Simulation summary

Formula; System; Theory; Remark; Short lattice constant of the pseudocubic cell [angstrom]; b_pc (a_pc ≤ b_pc ≤ c_pc) [angstrom]; Longest pseudocubic axis [angstrom]
tetragonal P42/nmc ZrO2 with Y substituting 12.5% of the cation sites and charge-compensating vacancies on 3.12% of the O sites; film constrained in plane to the (001) net of the polar phase, biaxially strained by +2%, own lowest-energy orientation, alloy modeled by one Zr28Y4O62 SQS; r2SCAN+rVV10; "not checked against measurements; the tetragonal cell is distorted, and is tetragonal only on average"; 5.079; 5.203; 5.388
monoclinic (P21/c) ZrO2 with Lu on 12.5% of the cation sites and compensating vacancies on 3.12% of the O sites; stress-free, one quasi-random Zr28Lu4O62 cell; PBEsol; not checked against measurements; 5.164; 5.224; 5.303
tetragonal P42/nmc phase of Hf0.5Zr0.5O2 with La (6.25% of cation sites) and Si (3.12% of cation sites), charge-balanced by vacancies on 1.56% of the O sublattice; cell and ions relaxed to zero stress, single Zr15Hf14La2SiO63 SQS cell; r2SCAN+rVV10; not checked against measurements; 5.104; 5.108; 5.183
monoclinic Hf0.5Zr0.5O2, space group P21/c, with Si substituted on 18.8% of the cation sublattice; cell and ions relaxed to zero stress, single Hf13Zr13Si6O64 SQS cell; PBEsol; "not checked against measurements; the monoclinic phase is strongly distorted"; 5.034; 5.055; 5.322
monoclinic (P21/c) Hf0.5Zr0.5O2 with Sr on 9.38% of the cation sites and compensating vacancies on 4.69% of the O sites; stress-free, one quasi-random Zr15Hf14Sr3O61 cell; PBEsol; not checked against measurements; 5.157; 5.206; 5.308
antipolar orthorhombic Pbca ZrO2 with an iron cation fraction of 18.8% and a compensating oxygen-vacancy concentration of 4.69% of O sites; cell and ions relaxed to zero stress, single Zr26Fe6O61 SQS cell; LDA; not checked against measurements; 4.965; 5.016; 5.163
polar orthorhombic Hf0.5Zr0.5O2 with Si substituting for 6.25% of the cations; film constrained in plane to the (001) net of the polar phase, biaxially strained by +1%, own lowest-energy orientation, alloy modeled by one Hf15Zr15Si2O64 SQS; LDA; not checked against measurements; 4.951; 5.029; 5.279
antipolar orthorhombic Pbca Hf0.5Zr0.5O2 with a calcium cation fraction of 3.12% and a compensating oxygen-vacancy concentration of 1.56% of O sites; film constrained in plane to the (001) net of the polar phase, biaxially strained by +3%, own lowest-energy orientation, alloy modeled by one Zr16Hf15CaO63 SQS; r2SCAN+rVV10; not checked against measurements; 4.905; 5.196; 5.411